| formula | case | theory | remark | s contribution to the local spin moment in the PAW sphere [electrons] |
|---|---|---|---|---|
| non-crystalline Ga-Zn oxide of metal composition Ga:Zn = 2:1 | H atom (neighbours Ga at 1.63 Å (which has 3 O), Zn at 1.87 Å (3 O); nearest O at 2.77 and 2.81 Å) at an O vacancy holding one H (charge 0; as H on metal; the missing O was bonded to 2 Ga and 1 Zn; nearest metals Zn at 1.7 Å, Ga at 1.8 Å, Ga at 2.2 Å, Zn at 3.8 Å and Zn at 3.8 Å) | r2SCAN | a learned potential made the glass; the structure isn't a minimum in HSE06; it may ionize in a larger cell; this form is never the stable one in HSE06 | 0.008 |